Computed values

When La6Zn4AlIn (space group I4/mmm) is calculated with HSE06 (remark: doubtful: it includes the strain energy of another functional's geometry), the formation energy is -0.39 eV atom⁻¹.
When Sr2PtZn (space group R3m) is calculated with rSCAN, the formation energy is -0.65 eV atom⁻¹.
We ran PET-OMat-S (machine-learned potential) on Mg3Sc2Ru (space group P4/mmm) and found that its formation energy is -0.26 eV atom⁻¹.
We ran MS-B86bl on tetragonal ordered Cd₀.₂₅Hg₀.₂₅Zn₀.₅Se (space group P4̄2m, No. 111) and found that its formation energy is -0.49 eV atom⁻¹.